With r2SCAN+rVV10, we obtain for W3Te2Se4 in P-6m2, No. 187 a splitting of the top two valence bands of 0.62 eV. With DFT (r2SCAN), we obtain for BaBr2·2H2O in C2/c, No. 15 a splitting of the top two valence bands of 0.00 eV. Calculations on CsNaPbO3 in Cmcm, No. 63 with DFT (r2SCAN) yield a splitting of the top two valence bands of 0.00 eV. Calculations on ZnSnAsP in R3m, No. 160 with DFT (r2SCAN) yield a splitting of the top two valence bands of 0.00 eV. Calculations on C9H20N2O4 in P21 with r2SCAN+rVV10 yield a splitting of the top two valence bands of 0.00 eV. With r2SCAN+rVV10, we obtain for Ca2SbBr in C2/c a splitting of the top two valence bands of 0.26 eV. Calculations on LaAg(SO4)2 in P-3m1 with DFT (r2SCAN) yield a splitting of the top two valence bands of 0.00 eV. Calculations on Cu3In2GaSe6 in C2, No. 5 with DFT (r2SCAN) yield a splitting of the top two valence bands of 0.00 eV. Calculations on C7H6FNS in P-1, No. 2 with r2SCAN+rVV10 yield a splitting of the top two valence bands of 0.01 eV. With r2SCAN+rVV10, we obtain for CsScP2S7 in C2, No. 5 a splitting of the top two valence bands of 0.16 eV. With DFT (r2SCAN), we obtain for Rb5Li6B11O22 in C2, No. 5 a splitting of the top two valence bands of 0.22 eV. With r2SCAN+rVV10, we obtain for Ca2Sn2Se5 in Cmc21, No. 36 a splitting of the top two valence bands of 0.20 eV. With DFT (r2SCAN), we obtain for Zn2Se3O8 in C2/c, No. 15 a splitting of the top two valence bands of 0.00 eV. Calculations on LiCdInF6 in P42nm, No. 102 with DFT (r2SCAN) yield a splitting of the top two valence bands of 0.00 eV. With DFT (r2SCAN), we obtain for La3SbN2 in Pmmn a splitting of the top two valence bands of 0.02 eV. With r2SCAN+rVV10, we obtain for tellurium tetrafluoride in C2/c, No. 15 a splitting of the top two valence bands of 0.58 eV. Calculations on C6H2NF5 in Cc, No. 9 with r2SCAN+rVV10 yield a splitting of the top two valence bands of 0.19 eV. Calculations on K2LaReO6 in Fm-3m with DFT (r2SCAN) yield a splitting of the top two valence bands of 0.00 eV. With DFT (r2SCAN), we obtain for zirconium diselenide in P21/m, No. 11 a splitting of the top two valence bands of 0.38 eV. Calculations on Ge2B2O5 in P1, No. 1 with DFT (r2SCAN) yield a splitting of the top two valence bands of 0.17 eV. With DFT (r2SCAN), we obtain for silver pyrosulfate in P-1, No. 2 a splitting of the top two valence bands of 0.01 eV. Calculations on calcium pyrovanadate in P-1, No. 2 with DFT (r2SCAN) yield a splitting of the top two valence bands of 0.07 eV. With r2SCAN+rVV10, we obtain for C12H18O5 in P-1 a splitting of the top two valence bands of 0.01 eV. With DFT (r2SCAN), we obtain for RbPaAs2O6 in R-3, No. 148 a splitting of the top two valence bands of 0.14 eV. Calculations on Na2HfSi2O7 in P-1 with DFT (r2SCAN) yield a splitting of the top two valence bands of 0.07 eV. With r2SCAN+rVV10, we obtain for K2BaCdAs2 in Pmc21 a splitting of the top two valence bands of 0.07 eV. Calculations on RbAl(SO4)2 in P-3m1 with DFT (r2SCAN) yield a splitting of the top two valence bands of 0.00 eV. With DFT (r2SCAN), we obtain for Fr5TlF6 in C2/m, No. 12 a splitting of the top two valence bands of 0.58 eV. With r2SCAN+rVV10, we obtain for K3TlCe2S6 in C2/m, No. 12 a splitting of the top two valence bands of 0.74 eV. Calculations on W3MoTe4Se4 in P-6m2, No. 187 with r2SCAN+rVV10 yield a splitting of the top two valence bands of 0.00 eV. With r2SCAN+rVV10, we obtain for SrCuScTeSe2 in Cmcm, No. 63 a splitting of the top two valence bands of 0.11 eV. With r2SCAN+rVV10, we obtain for KTl2ScCl6 in R-3, No. 148 a splitting of the top two valence bands of 0.00 eV.